Task: estimate the r2SCAN+rVV10 result for MgGaAlSe₄ (magnesium gallium aluminum selenide) (space group I-4).
Answer: lowest optical vibration at Γ 83 cm⁻¹ and highest vibration at Γ, with the longitudinal shift 393 cm⁻¹

Task: estimate the r2SCAN result for FePd₂H₂ (iron palladium hydride) (space group I4/mmm).
Answer: density 9.01 g/cm³, energy above competing phases 103 meV/atom, cohesive energy 3.50 eV/atom and states at Fermi level 0.34 per eV per atom

Q: What does PBEsol give for MoPd₄Pt₄ intermetallic (space group I4/mmm)?
A: The product of λ and the phonons' mean square energy is 64 meV² and the logarithmic mean energy of the phonons that couple is 14.8 meV.

Task: estimate the r2SCAN+U result for LiCoF₄ (lithium cobalt fluoride) (space group Cmmm).
Answer: lowest optical vibration at Γ 73 cm⁻¹ and highest vibration at Γ, without the longitudinal shift 569 cm⁻¹